DFT results

r2SCAN+rVV10 shifted to the HSE06 gap predicts that CsCaBr3 (cesium calcium bromide) (I4/mcm) has a refractive index at long wavelengths of 1.74, an electronic permittivity of 3.03, a refractive index at 589 nm of 1.77, a birefringence at long wavelengths of 0.005, a birefringence at 589 nm of 0.005 and a Abbe number of 35.

r2SCAN shifted to the HSE06 gap gives TcRbO3 (P-1) a refractive index at long wavelengths of 2.02, an electronic permittivity of 4.07, a refractive index at 589 nm of 2.19, a birefringence at long wavelengths of 0.527, a birefringence at 589 nm of 0.830 and an onset of direct absorption at 1 per μm of 2.77 eV.

r2SCAN+U shifted to the HSE06 gap predicts that MoCeCa2O6 (P21/c) has a refractive index at long wavelengths of 2.31, an electronic permittivity of 5.33, a refractive index at 589 nm of 2.43, a birefringence at long wavelengths of 0.073, a birefringence at 589 nm of 0.575 and an onset of direct absorption at 1 per μm of 1.68 eV.

r2SCAN shifted to the HSE06 gap gives keutschite (Cu2AgAsS4) a refractive index at long wavelengths of 3.12, an electronic permittivity of 9.73, a refractive index at 589 nm of 3.91, a birefringence at long wavelengths of 0.140, a birefringence at 589 nm of 0.346 and an onset of direct absorption at 1 per μm of 1.26 eV.